Computed values

[rev-vdW-DF2] α-cristobalite SiO2(101) with 4.9 single silanols per nm², band of the Ga-O stretch of O bonded to Ga and Hf (mixed with the bend of OH bonded to Hf; the lower in wavenumber of 2 such; 2 modes per cell) at the reacting site after the step Hf-O-H* + GaMe3 → Hf-O-GaMe2* + CH4 (earlier: HfCl4 binds at O-H and loses Cl as HCl, then H2O replaces the grafted group's Cl with OH, releasing HCl (three times)), 1.6 nm² cell (remark: such values missed their lab check in r2SCAN+rVV10; the product may have lower forms; less sure, as it couples to atoms that were held): mean harmonic wavenumber weighted by IR intensity = 487 1/cm
[rev-vdW-DF2] α-Al2O3(0001) (hydroxylated, bridging OH: 15.3 nm⁻²), band of the Ru-C stretch of CH bonded to two C and Ru (mixed with the skeletal bend at CH bonded to two C and Ru; the lower in wavenumber of 2 such; one mode per cell) at the reacting site after the step Ru(chd)(CO)3 → Ru(chd)(CO)2* + CO (chd = 1,3-cyclohexadiene), A_cell = 1.4 nm² (remark: such values missed their lab check in r2SCAN+rVV10; the product may have lower forms): harmonic normal-mode frequency = 375 1/cm
[PBEsol at r2SCAN's lattice] GaN, complex of a phosphorus dopant on a nitrogen site and beryllium at an interstitial site, charge +2, Cs symmetry, local vibrational mode: the highest of 6: mode frequency (harmonic) = 763 1/cm
[rev-vdW-DF2] W(110)-(2×1)-O surface, 0.5 ML O in threefold hollows, band of the antisymmetric deformation of CH3 bonded to N (mixed with the umbrella of CH3 bonded to N; 4 modes per cell) at the reacting site after the step SiMe3(NMe2) → SiMe3* + NMe2*, A_cell = 1.1 nm² (remark: such values missed their lab check in r2SCAN+rVV10; the product may have lower forms): mean harmonic wavenumber weighted by IR intensity = 1430 1/cm
[PBEsol at r2SCAN's lattice] OZn, complex of a sulfur dopant on an oxygen site and a vacant zinc site, charge -2, Cs symmetry, local vibrational mode: the 3rd highest of 4 found about its light atoms, mainly a stretch of Zn-S, in a phonon gap (remark: its lab check passed, but had no case like this): mode frequency (harmonic) = 314 1/cm
[r2SCAN+rVV10] Ru(0001) (clean), band of the symmetric C-H stretch of CH3 bonded to C (2 modes per cell) at the reacting site after the step ZnEt2 → ZnEt* + Et*, A_cell = 1.0 nm² (remark: such values missed their lab check in r2SCAN+rVV10; the product may have lower forms): mean harmonic wavenumber weighted by IR intensity = 2987 1/cm, anharmonicity-corrected wavenumber (Morse model) = 2854 1/cm, harmonic vibrational frequency upon H-to-D isotopic substitution = 2146 1/cm
[rev-vdW-DF2] hydroxylated monoclinic HfO2(-111), with 2.3 terminal OH and 2.3 bridging OH per nm², band of the symmetric W-F stretch of F bonded to W (one mode per cell) at the reacting site after the step O-H* + WF6 → O-WF5* + HF, 1.3 nm² cell (remark: such values missed their lab check in r2SCAN+rVV10; other bonds also changed, which the equation doesn't show; the product may have lower forms): harmonic normal-mode frequency = 685 1/cm
[r2SCAN+rVV10] Mo(110) (clean), band of the C-O stretch of O bonded to C and two Mo (the highest in wavenumber of 3 such; one mode per cell) at the reacting site after the step Ru(dmbd)(CO)3 → Ru(dmbd)(CO)2* + CO* (dmbd = 2,3-dimethylbutadiene), A_cell = 1.1 nm² (remark: such values missed their lab check in r2SCAN+rVV10; the product may have lower forms): harmonic normal-mode frequency = 1343 1/cm, harmonic vibrational frequency upon H-to-D isotopic substitution = 1343 1/cm
[PBEsol] Ge(100)-(2×1), with one SH and one H on each dimer, and every SH on the same side of the row, band of the Ge-S stretch of SH bonded to Ge (2 modes per cell) at the reacting site before the step S-H* + HfCl4 → S-HfCl3* + HCl, 1.3 nm² cell: mean harmonic wavenumber weighted by IR intensity = 372 1/cm
[r2SCAN+rVV10] otherwise H-covered Si(001)-2×1, band of the bend of CH bonded to C and Si (the higher in wavenumber of 2 such; one mode per cell) at the reacting site after the step C2H2(g) → C2H2* (at the two atoms of one dimer (bare Si and bare Si)), 2.4 nm² cell (remark: the product may have lower forms): harmonic normal-mode frequency = 1253 1/cm, harmonic vibrational frequency upon H-to-D isotopic substitution = 1035 1/cm
[r2SCAN+rVV10] Ir(111) (clean), gain peak (mostly the scissor of CH2 bonded to C and Ir) in the infrared difference spectrum (after less before, reacting groups only, field normal to the surface, 20 cm-1 line width) of the step ZnEt* → Zn* + Et* (earlier: ZnEt2 dissociates at its bond to Et), A_cell = 1.0 nm² (remark: such values missed their lab check in r2SCAN+rVV10; noisy force constants; the product may have lower forms): harmonic normal-mode frequency = 1417 1/cm
[PBEsol at r2SCAN's lattice] zinc-blende GaP [F-43m], O on P's site next to Si on Ga's site, charge 0, Cs symmetry, local vibrational mode: the 2nd highest of 6, an asymmetric P-Si-P stretch: vibrational wavenumber in the harmonic approximation using a cell with 64 sites and a single k point = 477 1/cm